Computed values

indium titanium hydride (In2TiH6) (C2/m) by r2SCAN+rVV10 (remark: doubtful) => lowest Γ-point phonon frequency excluding acoustic modes (imaginary reported as negative) -132.9 cm-1